With SOGGA, we obtain for triclinic WCuO4 (uniaxial [001] strain of +1%) a calculated energy band gap of 0.00 eV. In experiments on unstrained WCuO4 (P-1), the band gap is 2.3 eV. Calculations on rhombohedral ordered Ga0.6Al0.4P0.2Sb0.8 in R3m with PBEsol yield an average DOS within approximately ±0.2 eV of the Fermi level of 0.040 states/eV per atom. Calculations on orthorhombic Ga2AuAgSe4 in Fmm2 with optPBE-vdW (remark: doubtful: it includes the strain energy of another functional's geometry) yield a ΔE relative to the I-4 configuration of 28.57 meV/atom. With PBEsol, we obtain for InScN2 in Pmc21 a total (electronic + ionic) dielectric constant of 12.6.